At the r2SCAN level, a neutral vacant S site in lead zirconium sulfide (PbZrS₃) [Pnma, no. 62] (S-rich) shows a formation energy E_f of 2.74 eV. At the r²SCAN+rVV10 level, a neutral Se vacancy in SbAsSe3 [P21/c] (Se-rich) shows a formation energy E_f of 1.09 eV. At the r²SCAN+U level, a neutral vacant O site in zinc cobalt oxide (Zn₂Co₃O₈) [P6₃mc, no. 186] (O-rich) shows a formation energy E_f of 1.75 eV. At the r2SCAN level, a neutral vacant N site in ordered Sc₃.₅In₁.₅N [Cmmm, no. 65] (N-rich) shows a formation energy E_f of 5.06 eV. At the r²SCAN+rVV10 level, a neutral Se vacancy in CsSbSe2 [P21/c] (Se-rich) shows a formation energy E_f of 1.67 eV. At the HSE06 level, a neutral vacant O site in AgBO₄Zn₂ [P2₁/c, no. 14] (O-rich) shows a formation energy E_f of 2.20 eV. At the r2SCAN level, a neutral vacant C site in niobium vanadium carbide (Nb₂VC₂) [R-3m, no. 166] (C-rich) shows a formation energy E_f of 0.99 eV. According to r²SCAN+rVV10, a neutral vacant Te site in potassium yttrium telluride (KYTe₂) [R-3m, no. 166] (Te-rich) has a formation energy E_f of 4.48 eV. According to r²SCAN+rVV10, a neutral vacant S site in cesium hafnium sulfide (CsHf₄S₈) [R-3m, no. 166] (S-rich) has a formation energy E_f of 4.47 eV. According to r2SCAN, a neutral Ni vacancy in Y3Ni6Sn5 [Immm] (Ni-rich) has a formation energy E_f of 0.65 eV. According to r2SCAN, a neutral vacant Mg site in magnesium cadmium telluride (MgCd₂Te₃) [Cc, no. 9] (Mg-rich) has a formation energy E_f of 4.04 eV. According to r²SCAN+rVV10, a neutral vacant Ru site in I₅NORb₂Ru [Pnma, no. 62] (Ru-rich) has a formation energy E_f of 3.25 eV. According to r2SCAN, a neutral vacant C site in α-AlC₂Ti₃ (C-rich) has a formation energy E_f of 2.77 eV. According to r2SCAN, a neutral N vacancy in Hf4ZnN2 [Cmcm] (N-rich) has a formation energy E_f of 4.49 eV. According to r²SCAN+rVV10, a neutral vacant Tl site in thallium bismuth telluride (TlBiTe₂) [R-3m, no. 166] (Tl-rich) has a formation energy E_f of 1.03 eV. At the r2SCAN level, a neutral vacant Te site in AlGeTe [R-3m, no. 166] (Te-rich) shows a formation energy E_f of 3.19 eV. According to r²SCAN+rVV10, a neutral vacant Cd site in AsCdPSi [Cc, no. 9] (Cd-rich) has a formation energy E_f of 2.64 eV. According to r²SCAN+U, a neutral vacant Ni site in nickel tantalum oxide (NiTaO₄) [I4₁md, no. 109] (Ni-rich) has a formation energy E_f of 5.31 eV. According to r2SCAN, a neutral vacant O site in zirconium copper oxide (Zr₄CuO₂) [Cmcm, no. 63] (O-rich) has a formation energy E_f of 5.67 eV. At the PBEsol level, a neutral vacant O site in gallium aluminum oxide (Ga₂Al₃O₈) [C2/m, no. 12] (O-rich) shows a formation energy E_f of -0.34 eV. According to r2SCAN, a neutral vacant O site in β-Co₂O₄Si (O-rich) has a formation energy E_f of 4.15 eV. At the r2SCAN level, a neutral Ru vacancy in RuGe4 [I4/mcm] (Ru-rich) shows a formation energy E_f of 2.44 eV. According to r2SCAN, a neutral vacant Bi site in kyawthuite (BiO₄Sb) (Bi-rich) has a formation energy E_f of 7.38 eV. According to r²SCAN+U, a neutral O vacancy in NiTiTeO6 [P-31c] (O-rich) has a formation energy E_f of 2.90 eV.